At the r²SCAN with HSE06 band edges level, Pm on Ba's site in orthorhombic Ba2SiO4 [Pnma] (site 4c at 0.01 0.25 0.19, in the growth that favours it most) (remark: further charges may be stable) shows a formation energy with Fermi level at valence band top (charge +1) of -3.97 eV.
At the r²SCAN + SOC level, LaFeRhGe2 [I-4m2] shows a magnetic anisotropy constant of 0.11 MJ/m³ and a magnetic anisotropy energy of 0.066 meV per magnetic atom.
According to r2SCAN, La2NiPtC [P4/mmm] has a field gradient Vzz (Pt) of -0.25 ×10²¹ V/m² and a field gradient's asymmetry (Pt) of 0.00.
At the r2SCAN level, the 197Au Mössbauer spectrum of Pd3AuGa [P-1] shows a quadrupole splitting (Au) of 0.88 mm/s, a field gradient Vzz (Au) of 7.22 ×10²¹ V/m² and a field gradient's asymmetry (Au) of 0.97.
At the r²SCAN+rVV10 level, the 197Au Mössbauer spectrum of CsMgAuS2 [Cmme] shows a quadrupole splitting (Au) of -5.80 mm/s, a field gradient Vzz (Au) of -52.4 ×10²¹ V/m² and a field gradient's asymmetry (Au) of 0.52.
At the r²SCAN with HSE06 band edges level, Al incorporated on the Ti sublattice in Sr6TiO8 [Fm-3m] (Δμ at the growth limit of lowest defect ΔHf) (remark: further charges may be stable) shows a formation energy with Fermi level in mid gap of 0.72 eV.
At the r2SCAN level, CeBiSe2F2 [R-3m] shows a calculated band gap with spin-orbit coupling of 0.27 eV.
According to HSE06 + SOC, SnGeTe2 [Pnma] has a undoped conductivity over relaxation time (a, 300 K) of 0.00023 ×10¹⁸ per Ω m s, a undoped conductivity over relaxation time (a, 600 K) of 0.048 ×10¹⁸ per Ω m s and a undoped conductivity over relaxation time (a, 900 K) of 0.34 ×10¹⁸ per Ω m s.
According to r²SCAN + SOC, CaCoCuGe2 [I-4m2] has a magnetic anisotropy constant of 0.090 MJ/m³ and a magnetic anisotropy energy of 0.047 meV per magnetic atom.
According to r²SCAN with HSE06 band edges, Pr incorporated on the Ba sublattice in orthorhombic barium carbonate [Pnma] (Δμ at the growth limit of lowest defect ΔHf) (remark: further charges may be stable) has a formation energy with Fermi level in mid gap of 0.22 eV.
At the r²SCAN+rVV10 level, Cs3NpPu2Se6 [C2/m] shows a magnetic moment of 1.17 μB per atom.
According to r²SCAN + SOC, electrons in monoclinic Bi2Te2O5(TeO3)2 (remark: The electrons are so heavy that they may hop rather than move in bands, which the calculation assumes) has a Seebeck coefficient at 600 K (doping 1e+18 per cm³) of -743 μV/K, a Seebeck coefficient at 600 K (doping 1e+19 per cm³) of -545 μV/K, a Seebeck coefficient at 600 K (doping 1e+20 per cm³) of -346 μV/K and a Seebeck coefficient at 600 K (doping 1e+21 per cm³) of -148 μV/K.
At the r2SCAN level, Zr5Ga2Al [I4/mcm] shows a Curie temperature of 243 K, a mean field temperature of 403 K and a Curie Weiss temperature of 403 K.
According to r2SCAN, V2FeRh [P4/mmm] has a Curie temperature of 723 K, a Curie Weiss temperature of -687 K, a spin wave stiffness of 2020 meV Å² and an exchange stiffness of 13 pJ/m.
At the r²SCAN+rVV10 level, BiFeO [P2/c] shows a states at the Fermi level per eV per atom of its element (Bi 6s) of 0.023, a states at the Fermi level per eV per atom of its element (Bi 6p) of 0.25, a states at the Fermi level per eV per atom of its element (Fe 3d) of 0.48 and a states at the Fermi level per eV per atom of its element (O 2p) of 0.032.
At the r2SCAN level, CaAu4Ga2 [I4/mmm] shows a field gradient Vzz (Au) of 10.4 ×10²¹ V/m² and a field gradient's asymmetry (Au) of 0.85.